We ran r2SCAN on a Sc_Si center in c-Si (q = -1) (remark: its structure depends on the supercell's size) and found that its on-site spring constant k_min of scandium in the most compliant direction is 9.5 eV/Å², its intermediate principal on-site spring constant k_mid of scandium is 10.2 eV/Å² and its maximum principal value of the onsite force-constant tensor Φ_ii of the scandium atom is 10.2 eV/Å².

When a Sc_Si center in 4H-SiC (P63mc) (-1 charged defect on a quasi-cubic Si site of the 4H lattice) is calculated with r2SCAN, the on-site spring constant k_min of scandium in the most compliant direction is 17.6 eV/Å², the intermediate principal on-site spring constant k_mid of scandium is 21.9 eV/Å² and the maximum principal value of the onsite force-constant tensor Φ_ii of the scandium atom is 21.9 eV/Å².